Simulation summary

the addition of one C₂H₄NO₂⁻ ligand to [Cu(H₂O)₄]⁺ in water to form neutral [Cu(C₂H₄NO₂)(H₂O)] with loss of 3 H₂O (ligand, in any protonation state: glycinate) was studied in LC-ωPBE-D3(BJ)/SMD//B3LYP-D4 with no outer waters (remark: the same calculation in ωB97M-V/SMD missed its lab check; the method's mean absolute error on like measurements is 8.8 log units), where its log₁₀ K_bind (25 °C) equals 13.6.

gaseous GeCl4(py)⁻ (doublet, in loosely held pieces, anion of: tetrachloro(pyridine)germanium) was studied in ωB97X-D3(BJ), where its E_ZPE equals 2.566 eV.

A surface Rh atom (bonded to 9 Rh, and to Cl of the adsorbate; 0.1 Å above the adsorbate-free surface's top heavy atom) beside intact adsorbed HfCl4 on clean Rh(111) surface (coverage = 1.01/nm2) was studied in RPBE ΔSCF on r2SCAN+rVV10 geometries (remark: its lab check passed, but had no case like this), where its Rh 3d5/2 XPS peak position on a Fermi-referenced binding-energy scale calibrated with one measured line equals 307.00 eV and its ΔBE(Rh 3d5/2) vs. the substrate peak equals -0.22 eV.

A Ga atom (bonded to 4 O; 2.80 Å from the defect) at interstitial H (charge -1; as a hydroxyl; nearest metals Zn at 2.3 Å, Ga at 2.3 Å, In at 2.5 Å, Ga at 2.8 Å and In at 2.8 Å) in amorphous InGaZnO4 (cooled at 3 K/ps) was studied in r2SCAN (remark: not checked against measurements; a learned potential made the glass; it may ionize in a larger cell; metals trap two of the electrons, and in HSE06 such forms are almost never as stable as charge +1; without the cell's charged background, about 0.2 eV higher per unit of positive charge; with the core hole its sign may differ), where its initial-state Ga 1s binding energy relative to the average for gallium in the defect-free film equals -0.20 eV and its initial-state ΔBE(Ga 1s) vs. the same atom without the defect equals 0.03 eV.

The reaction [CHO2]* + Ru(EtCp)2 → EtCp* + [CHO2]Ru(EtCp) (Ru(EtCp)2 = bis(ethylcyclopentadienyl)ruthenium) at a full inhibitor layer of HCOOH (bound by HCOOH + OH* → CHO2* + H2O; 4.1 per nm²) on amorphous SiO₂ film surface with an areal OH density of 4.1/nm² (1.45 nm² periodic slab, gas held at 10 Pa) was studied in transition-state theory on r2SCAN+rVV10 (remark: not checked against measurements; from a constrained structure, not a true saddle; one patch of a glass that a learned potential made; the slab has a lower form; with estimated vibrations), where its Arrhenius activation energy for reaction from the adsorbed state (250 °C) equals 3.51 eV, its log10 of the pre-exponential factor for the reaction from the adsorbed state in s⁻¹ at 250 °C equals 11.1, its common logarithm of the forward reaction rate coefficient (per second, from the adsorbed state) at 250 °C equals -22.7, its log10 of the backward rate constant (s⁻¹) at 250 °C equals 1.0 and its log10 of the reactive sticking coefficient at 250 °C equals -33.7.

Within ωB97M-V/SMD//B3LYP-D4, the fourth transition state in the aqueous cleavage of the Si-N bond of Si(NH2)3-NHSiH3 (a cluster model of silicon nitride) by H3PO4 with H3O⁺ (3 further explicit waters, etchant at 1 mol/L, its parts already together, associative path; at this point: 2 H transfers) is found to have a Wiberg index of the scissile Si–N bond to the leaving group of 0.68, a partial charge on the central Si from IAO population analysis of 1.72 e and a partial charge on the leaving nitrogen from intrinsic atomic orbital analysis of -1.19 e.

the aqueous cleavage of the Sn-O bond of Sn(OH)3-OSn(OH)3 (a cluster model of SnO2) by HF (1 further explicit water, etchant at 1 mol/L, a path on which the metal first binds the new group) was studied in LC-ωPBE-D3(BJ)/SMD//B3LYP-D4 (remark: this method missed its lab check; includes the metal's uptake of water; the metal may hold too few waters; forms with a further bridge, which can be much lower, were left out), where its Gibbs energy change ΔG for forming the prereaction complex from the separated reactants at 25 °C equals -3.7 kJ/mol, its ΔG‡(TS1) vs. separated reactants (Sn–F formation + H transfer, 25 °C) equals 2.8 kJ/mol, its G(intermediate) − G(separated reactants) at 25 °C (bond intact, new non-aqua ligand on the metal) equals -57.7 kJ/mol, its Gibbs free energy of TS2 (Sn–O bond cleavage) relative to the separated reactants at 25 °C equals -3.3 kJ/mol and its relative Gibbs energy of the post-reaction complex (25 °C, separated reactants as zero) equals -4.7 kJ/mol.

the O + P system (two neutral atoms in free space) (lowest state found, positive when the dipole vector (− to +) points toward P) was studied in scalar-relativistic r2SCAN, where its dipole moment at a separation of 0.8 Å equals -0.43 D, its dipole moment at a separation of 0.9 Å equals -0.32 D, its dipole moment at a separation of 1 Å equals -0.03 D, its dipole moment at a separation of 1.1 Å equals 0.34 D, its dipole moment at a separation of 1.2 Å equals 0.75 D and its dipole moment at a separation of 1.3 Å equals 1.17 D.

Within LAK on r2SCAN geometries, an O vacancy (charge +1) in amorphous In-Zn oxide (In:Zn = 1:1) (remark: not checked against measurements; a learned potential made the glass; such forms are almost never the stable ones; most sites may ionize in a larger cell; some sites aren't minima in HSE06) is found to have a SD of the complete ESR hyperfine pattern from In, Ga and H (17-site average) of 245.5 mT, a minimum standard deviation of the full EPR spectrum due to In, Ga and H hyperfine coupling among 17 sites of 13.5 mT, a standard deviation σ of the entire electron paramagnetic resonance spectrum due to indium, gallium and hydrogen hyperfine splittings, largest of 17 sites of 528.9 mT and a site-to-site scatter (1σ, 17 sites) in the standard deviation of the entire EPR pattern arising from In, Ga and H hyperfine interactions of 156.2 mT.

Within r2SCAN, an intact O₂ molecule in the interstitial space of amorphous In–Ga–Zn oxide (In/Ga/Zn = 10/1/1) (charge -2, as a peroxide ion, with O bonded to In at 2.21 Å, In at 2.24 Å, In at 2.57 Å, and O bonded to Ga at 2.02 Å, In at 2.43 Å, In at 2.53 Å) (remark: a learned potential made the glass) is found to have an oxygen–oxygen bond length of 1.487 Å, a highest harmonic frequency from a partial Hessian of the defect atoms only of 896 cm-1 and a Bader charge averaged over those O atoms of -0.73 e.

Within r2SCAN, the Σ13 (320)[001] symmetric tilt grain boundary in CsCl-type RhAl is found to have a closest Al-Al approach of 2.59 Å, a minimum Al-Rh distance of 2.47 Å and a closest Rh-Rh approach of 2.62 Å.

Within r2SCAN+rVV10, the reaction O-H* + O-ZnEt* → (O)2Zn* + C2H6 (later ligand exchange; following O-H* + ZnEt2 → O-ZnEt* + C2H6; the grafted Zn is bonded to one O and two OH of the surface) on hydroxylated α-Al₂O₃(0001) surface (15.3 bridging OH nm⁻²) (1.37 nm² supercell) is found to have a d(Zn-O) of the new bond, product of 1.81 Å.

a 2-atom rhodium nucleus on the clean TiN(100) surface (lowest-energy isomer identified, without surface reaction) was studied in r2SCAN+rVV10 (remark: this method missed its lab check), where its average adatom–adatom binding energy per atom of the cluster, isolated-adatom reference (positive = attractive) equals 0.33 eV, its ΔE for detaching one adatom to infinite separation on the surface equals 0.65 eV, its formation energy per atom with respect to bulk metal equals 1.69 eV and its per-atom atomization energy of the supported cluster, to free atoms and the bare surface equals 4.09 eV.

Within RPBE//r2SCAN+rVV10, the reaction PH3(g) → PH2* + H* (dissociative adsorption) at the two atoms of one dimer (bare Ge and bare Ge) on clean Ge-terminated Si(001)-(2×1) (2.36 nm² supercell) (remark: r2SCAN+rVV10 missed its lab check on barriers) is found to have an activation energy with respect to the adsorbed reactant of 0.89 eV, a TS energy vs. separated reactants of 0.45 eV and a reverse reaction barrier of 1.34 eV.

Ti(CH₃C(CH₂)CH₃)(CH₃)Cl₂ adsorbed on the Al-terminated Al₃Ti(110) surface was studied in r2SCAN+rVV10//rev-vdW-DF2 (remark: the same calculation in rev-vdW-DF2 missed its lab check), where its formation energy referenced to solid Ti and gas-phase CH₄, HCl and H₂ equals -0.65 eV.

the gas-phase dissociation Co(allyl)(CO)2 → Co(CO)2 + allyl was studied in B2GP-PLYP-D3(BJ)//ωB97X-D3(BJ) (remark: not checked against measurements; spin-contaminated), where its bond cleavage energy at 0 K equals 2.90 eV.